Simulation summary

1. Ag1 Cu2 Pd2 Y1 (space group Imm2, no. 44): r2SCAN unscreened Drude plasma frequency ħω_p 4.13 eV, minimum unscreened plasma energy over polarizations 3.68 eV, first (lowest) plasmon energy 9.00 eV, Q_LSP (−ε′/ε″) at 633 nm 0.24, solar absorptance of an opaque sample 38 %, luminous transmittance of a 10 nm thick film 23 %
2. Ti3VRu2 (space group P4/mmm): r2SCAN unscreened Drude plasma frequency ħω_p 3.36 eV, minimum unscreened plasma energy over polarizations 3.04 eV, first (lowest) plasmon energy 10.16 eV, solar absorptance of an opaque sample 44 %, luminous transmittance of a 10 nm thick film 13 %, spectral extent of optical hyperbolicity 0.00 eV
3. La3Cu4Ga2 (space group C2/m): r2SCAN unscreened Drude plasma frequency ħω_p 3.26 eV, minimum unscreened plasma energy over polarizations 2.81 eV, first (lowest) plasmon energy 12.36 eV, Q_LSP (−ε′/ε″) at 633 nm 0.51, solar absorptance of an opaque sample 37 %, luminous transmittance of a 10 nm thick film 30 %
4. Mg1 Ru5 V4 (space group P4/mmm, no. 123): r2SCAN unscreened Drude plasma frequency ħω_p 3.71 eV, minimum unscreened plasma energy over polarizations 1.61 eV, first (lowest) plasmon energy 11.52 eV, solar absorptance of an opaque sample 37 %, luminous transmittance of a 10 nm thick film 9 %, spectral extent of optical hyperbolicity 0.00 eV
5. Ag2 Pd1 Zn3 (space group Cmmm, no. 65): r2SCAN unscreened Drude plasma frequency ħω_p 8.66 eV, minimum unscreened plasma energy over polarizations 8.53 eV, Q_LSP (−ε′/ε″) at 633 nm 7.9, solar absorptance of an opaque sample 15 %, luminous transmittance of a 10 nm thick film 63 %, spectral extent of optical hyperbolicity 0.00 eV
6. Ca2 Mg9 Sr1 (space group R-3m, no. 166): r2SCAN unscreened Drude plasma frequency ħω_p 4.60 eV, minimum unscreened plasma energy over polarizations 4.50 eV, first (lowest) plasmon energy 9.96 eV, Q_LSP (−ε′/ε″) at 633 nm 1.3, solar absorptance of an opaque sample 22 %, luminous transmittance of a 10 nm thick film 35 %
7. Ti3In2Al (space group P4/mmm): r2SCAN unscreened Drude plasma frequency ħω_p 3.30 eV, minimum unscreened plasma energy over polarizations 1.41 eV, first (lowest) plasmon energy 14.49 eV, solar absorptance of an opaque sample 46 %, luminous transmittance of a 10 nm thick film 27 %, spectral extent of optical hyperbolicity 0.00 eV
8. Sb1 Y2 (space group I4/mmm, no. 139): r2SCAN+rVV10 unscreened Drude plasma frequency ħω_p 2.87 eV, minimum unscreened plasma energy over polarizations 2.16 eV, first (lowest) plasmon energy 14.15 eV, solar absorptance of an opaque sample 56 %, luminous transmittance of a 10 nm thick film 42 %, spectral extent of optical hyperbolicity 0.00 eV
9. Rh2 Sr3 Zn1 (space group R-3c, no. 167): r2SCAN unscreened Drude plasma frequency ħω_p 2.77 eV, minimum unscreened plasma energy over polarizations 1.99 eV, first (lowest) plasmon energy 7.59 eV, Q_LSP (−ε′/ε″) at 633 nm 0.05, solar absorptance of an opaque sample 51 %, luminous transmittance of a 10 nm thick film 42 %
10. Al2 Mg1 Si2 (space group P-3m1, no. 164): r2SCAN unscreened Drude plasma frequency ħω_p 1.91 eV, first (lowest) plasmon energy 15.55 eV, solar absorptance of an opaque sample 52 %, luminous transmittance of a 10 nm thick film 15 %, spectral extent of optical hyperbolicity 0.00 eV, mean interband ε″ (800–2500 nm) 0.69
11. Al3 Ge2 Hf2 (space group C2/m, no. 12): r2SCAN unscreened Drude plasma frequency ħω_p 3.60 eV, minimum unscreened plasma energy over polarizations 2.90 eV, first (lowest) plasmon energy 17.72 eV, solar absorptance of an opaque sample 42 %, luminous transmittance of a 10 nm thick film 16 %, spectral extent of optical hyperbolicity 0.00 eV
12. Ca2Pd5InAl2 (space group P4/mbm): r2SCAN unscreened Drude plasma frequency ħω_p 4.15 eV, minimum unscreened plasma energy over polarizations 3.88 eV, first (lowest) plasmon energy 10.51 eV, Q_LSP (−ε′/ε″) at 633 nm 0.87, solar absorptance of an opaque sample 32 %, luminous transmittance of a 10 nm thick film 38 %
13. Au1 Mn1 Sb1 (space group F-43m, no. 216): r2SCAN unscreened Drude plasma frequency ħω_p 6.12 eV, first (lowest) plasmon energy 13.56 eV, Q_LSP (−ε′/ε″) at 633 nm 0.18, solar absorptance of an opaque sample 37 %, luminous transmittance of a 10 nm thick film 24 %, mean interband ε″ (800–2500 nm) 22
14. Rh1 Ru2 Ta3 (space group P4/mmm, no. 123): r2SCAN unscreened Drude plasma frequency ħω_p 5.02 eV, minimum unscreened plasma energy over polarizations 3.06 eV, first (lowest) plasmon energy 15.08 eV, solar absorptance of an opaque sample 39 %, luminous transmittance of a 10 nm thick film 16 %, spectral extent of optical hyperbolicity 0.04 eV
15. Ru3 Ta1 Zr2 (space group Cmmm, no. 65): r2SCAN unscreened Drude plasma frequency ħω_p 4.77 eV, minimum unscreened plasma energy over polarizations 4.32 eV, first (lowest) plasmon energy 12.60 eV, solar absorptance of an opaque sample 44 %, luminous transmittance of a 10 nm thick film 20 %, spectral extent of optical hyperbolicity 0.00 eV
16. Cu1 Nb2 Rh9 (space group P4/mmm, no. 123): r2SCAN unscreened Drude plasma frequency ħω_p 4.94 eV, minimum unscreened plasma energy over polarizations 4.09 eV, first (lowest) plasmon energy 9.71 eV, Q_LSP (−ε′/ε″) at 633 nm 0.18, solar absorptance of an opaque sample 30 %, luminous transmittance of a 10 nm thick film 10 %
17. Ru1 Ti2 V2 (space group I4/mmm, no. 139): r2SCAN unscreened Drude plasma frequency ħω_p 3.62 eV, first (lowest) plasmon energy 9.94 eV, solar absorptance of an opaque sample 42 %, luminous transmittance of a 10 nm thick film 15 %, mean interband ε″ (800–2500 nm) 37
18. Cu1 Ga1 Ni1 Zn1 (space group F-43m, no. 216): r2SCAN unscreened Drude plasma frequency ħω_p 8.11 eV, first (lowest) plasmon energy 14.38 eV, Q_LSP (−ε′/ε″) at 633 nm 0.50, solar absorptance of an opaque sample 31 %, luminous transmittance of a 10 nm thick film 49 %, mean interband ε″ (800–2500 nm) 3.0
19. Al3 La1 Pd1 (space group Pnma, no. 62): r2SCAN unscreened Drude plasma frequency ħω_p 3.43 eV, minimum unscreened plasma energy over polarizations 2.30 eV, first (lowest) plasmon energy 13.69 eV, solar absorptance of an opaque sample 43 %, luminous transmittance of a 10 nm thick film 21 %, spectral extent of optical hyperbolicity 0.00 eV
20. Sc2ZrCuO (space group P4/mmm): r2SCAN unscreened Drude plasma frequency ħω_p 3.28 eV, minimum unscreened plasma energy over polarizations 2.67 eV, first (lowest) plasmon energy 8.29 eV, solar absorptance of an opaque sample 48 %, luminous transmittance of a 10 nm thick film 27 %, spectral extent of optical hyperbolicity 0.00 eV
21. Y8SiSe3S3 (space group R-3m): r2SCAN unscreened Drude plasma frequency ħω_p 2.59 eV, minimum unscreened plasma energy over polarizations 2.13 eV, first (lowest) plasmon energy 16.74 eV, Q_LSP (−ε′/ε″) at 633 nm 0.27, solar absorptance of an opaque sample 49 %, luminous transmittance of a 10 nm thick film 56 %
22. Ca3 Pt1 (space group Cmcm, no. 63): r2SCAN+rVV10 unscreened Drude plasma frequency ħω_p 2.66 eV, minimum unscreened plasma energy over polarizations 2.13 eV, first (lowest) plasmon energy 9.43 eV, Q_LSP (−ε′/ε″) at 633 nm 0.87, solar absorptance of an opaque sample 37 %, luminous transmittance of a 10 nm thick film 49 %
23. Ge1 Hf2 Si1 V2 (space group P4mm, no. 99): r2SCAN unscreened Drude plasma frequency ħω_p 3.76 eV, minimum unscreened plasma energy over polarizations 2.76 eV, first (lowest) plasmon energy 18.53 eV, solar absorptance of an opaque sample 43 %, luminous transmittance of a 10 nm thick film 21 %, spectral extent of optical hyperbolicity 0.00 eV
24. Cu4GaAl (space group C2/m): r2SCAN unscreened Drude plasma frequency ħω_p 8.12 eV, minimum unscreened plasma energy over polarizations 7.31 eV, first (lowest) plasmon energy 15.80 eV, Q_LSP (−ε′/ε″) at 633 nm 0.77, solar absorptance of an opaque sample 25 %, luminous transmittance of a 10 nm thick film 27 %